DFT results

Within r2SCAN, the (Sn(Si) + Nᵢ) complex in diamond cubic Si in Fd3̄m (net spin 0 μB at charge +1 and 1 μB at charge 0) (remark: such values missed their lab check) is found to have an emission FWHM at 0 K for electron capture in charge state +1 of 0.10 eV and a 0 K emission peak width (FWHM) for capture of a VBM hole by the 0 charge state of 0.10 eV. Within HISS, Ti on Hf's site next to interstitial N in monoclinic HfO2 in P21/c (net spin 0 μB at charge +3 and 1 μB at charge +2, in a metastable form at charge +3) (remark: such values missed their lab check) is found to have an emission FWHM at 0 K for electron capture in charge state +3 of 0.64 eV.